At the r²SCAN-D4/SMD//B3LYP-D4 level, the aqueous cleavage of the Si-O bond of SiF3-OSO2OH (a cluster model of SiO2 in sulfuric acid) by H3PO4 (3 further explicit waters, etchant at 1 mol/L, associative path) (remark: this method missed its lab check) shows a relative Gibbs energy of the post-reaction complex (25 °C, separated reactants as zero) of -53.8 kJ/mol.

According to ωB97M-V/C-PCM//B3LYP-D4, aqueous Ge-Si scission with OH⁻ as the etching species (GeH(SiH3)(OH)-SiH3 cluster for SiGe) (3 further explicit waters, etchant at 1 mol/L, associative path) (remark: this method missed its lab check) has a relative Gibbs energy of the post-reaction complex (25 °C, separated reactants as zero) of -5.5 kJ/mol.

At the ωB97M-V/SMD//B3LYP-D4 level, aqueous Hf-O scission with HF2⁻ as the etching species (Hf(OH)3-OHf(OH)3 cluster for HfO2) (no further explicit waters, etchant at 1 mol/L, a path on which the metal first binds the new group) (remark: this method missed its lab check; includes the metal's uptake of water; the metal may hold too few waters; with so few waters the separated reactants lie too high, so the etchant seems too reactive; forms with a further bridge, which can be much lower, were left out) shows a relative Gibbs energy of the post-reaction complex (25 °C, separated reactants as zero) of -72.9 kJ/mol.

At the ωB97M-V/C-PCM//B3LYP-D4 level, the aqueous cleavage of the Zr-N bond of ZrF3-NHZr(OH)3 (a cluster model of the oxidised surface of a nitride of Zr) by HF2⁻ (3 further explicit waters, etchant at 1 mol/L, a path on which the metal first binds the new group) (remark: this method missed its lab check; includes the metal's uptake of water; the metal may hold too few waters; forms with a further bridge, which can be much lower, were left out) shows a relative Gibbs energy of the post-reaction complex (25 °C, separated reactants as zero) of -365.3 kJ/mol.

At the PBE0-D3(BJ)/SMD//B3LYP-D4 level, the aqueous cleavage of the Si-N bond of Si(OH)3-NHSi(OH)3 (a cluster model of silicon nitride) by F⁻ (3 further explicit waters, etchant at 1 mol/L, associative path) (remark: this method missed its lab check) shows a relative Gibbs energy of the post-reaction complex (25 °C, separated reactants as zero) of -22.4 kJ/mol.

At the DLPNO-CCSD(T)/CBS//B3LYP-D4 plus ωB97M-V/SMD solvation level, the aqueous scission of the silicon–oxygen bond in Si(OH)3-OSiH3 (a molecular model for SiO2) by HF in the presence of H3O⁺ (3 further explicit waters, etchant at 1 mol/L, its parts already together, associative path) (remark: this method missed its lab check) shows a relative Gibbs energy of the post-reaction complex (25 °C, separated reactants as zero) of 9.5 kJ/mol.

At the PBE0-D3(BJ)/SMD//B3LYP-D4 level, attack by HF2⁻(aq) on the SiON model cluster Si(NH2)(OH)2-OSiH3 with rupture of the Si–O bond (3 further explicit waters, etchant at 1 mol/L, associative path) (remark: this method missed its lab check) shows a relative Gibbs energy of the post-reaction complex (25 °C, separated reactants as zero) of -12.8 kJ/mol.

According to PBE0-D3(BJ)/SMD//B3LYP-D4, the Si–O bond-breaking reaction of Si(OH)3-OSn(OH)3 (a molecular model of tin silicate) with HF and H3O⁺ acting together in water (3 further explicit waters, etchant at 1 mol/L, its parts already together, associative path) (remark: this method missed its lab check; includes the metal's uptake of water; the metal may hold too few waters; forms with a further bridge, which can be much lower, were left out) has a relative Gibbs energy of the post-reaction complex (25 °C, separated reactants as zero) of -50.1 kJ/mol.

At the ωB97M-V/SMD//B3LYP-D4 level, the cleavage of the Ge-H bond in GeH(GeH3)(OH)-H (Ge cluster model) by aqueous OH⁻ (3 further explicit waters, etchant at 1 mol/L, associative path) (remark: this method missed its lab check) shows a relative Gibbs energy of the post-reaction complex (25 °C, separated reactants as zero) of 1.5 kJ/mol.

According to PBE0-D3(BJ)/SMD//B3LYP-D4, the oxidation of the Si–Si bond in the silicon cluster model SiHF2-SiH3 by HO2⁻ in aqueous solution (3 further explicit waters, etchant at 1 mol/L, multistep oxidation) (remark: this method missed its lab check) has a relative Gibbs energy of the post-reaction complex (25 °C, separated reactants as zero) of -574.7 kJ/mol.

According to ωB97M-V/C-PCM//B3LYP-D4, the H2PO4⁻-assisted reaction SiF3-OSiH3 + H2O (aq, Si-O cleavage, SiO2 cluster model) (3 further explicit waters, etchant at 1 mol/L, associative path) (remark: this method missed its lab check) has a relative Gibbs energy of the post-reaction complex (25 °C, separated reactants as zero) of 11.5 kJ/mol.

At the LC-ωPBE-D3(BJ)/SMD//B3LYP-D4 level, the aqueous cleavage of the Ga-P bond of Ga(OH)2(H2O)-PH2 (a cluster model of GaP) by HF (no further explicit waters, etchant at 1 mol/L, a path on which the metal first binds the new group) (remark: this method missed its lab check; includes the metal's uptake of water; the metal may hold too few waters) shows a relative Gibbs energy of the post-reaction complex (25 °C, separated reactants as zero) of -40.4 kJ/mol.